First-principles data

With r2SCAN+rVV10, we obtain for Mg_Al in Al2Ti5C3 MAX phase (1 in 8) a substitution energy of 1.18 eV.
Calculations on Cu2AgY5 [I4/mcm, no. 140] with OFR2 yield a density of states within about 0.4 eV of the Fermi level of 1.197 states/eV per atom.
With r2SCAN+SOC, we obtain for the (11-20) surface of MgRh3In2 [P-3m1] (8.9 Å film) a density of states within about 0.2 eV of the Fermi level of 0.494 states/eV per atom.
With HSE06+D3(BJ), we obtain for a neutral Te vacancy (next to 3 Ga) in Ga2AlTe3 [C2/m] (36-atom cell) a theoretical widest gap near the Fermi level of 1.412 eV and a theoretical gap between filled and empty levels of 1.412 eV.
With HSE06, we obtain for ordered SnGe0.5Si1.5C [Pm, no. 6] (remark: doubtful: it includes the strain energy of another functional's geometry) a formation energy of 0.63 eV per atom.
With r2SCAN+SOC, we obtain for the (010) surface of InPd4Sb3 [Imm2] (11.2 Å film) (remark: doubtful: the cells may differ in a second way, such as a distortion that only some of them made, so their differences needn't come from the stated change) a work function of 4.96 eV.
Calculations on ordered Si0.5Ge0.5O2 [Cmmm, no. 65] with HSE06@PBE yield a theoretical band gap of 5.05 eV.
Calculations on NiCu3Co2W2 [Fmmm, no. 69] with PBEsol yield a formation energy of 0.31 eV per atom.
Calculations on a neutral Nb vacancy in TiNbCo4 [C2/m] (36-atom cell) with r2SCAN yield a density of states within about 0.4 eV of the Fermi level of 1.311 states/eV per atom.
Calculations on B11 AgTi with r2SCAN yield a lattice constant a of 2.901 Å and a lattice constant c of 8.149 Å. In experiments on it, a = 4.11 Å (tP4).
With HSE06, we obtain for Cd substituting for Zn (site 2 of 2) in Zn3Sn2O7 [Cmc21] (1 in 12) a theoretical widest gap near the Fermi level of 2.922 eV and a theoretical gap between filled and empty levels of 2.922 eV.
Calculations on the (110) facet of cobalt chromate (CoCrO4) [Cmcm, no. 63] (13.4 Å film) with PBEsol yield a magnetic moment of 0.20 μB per atom.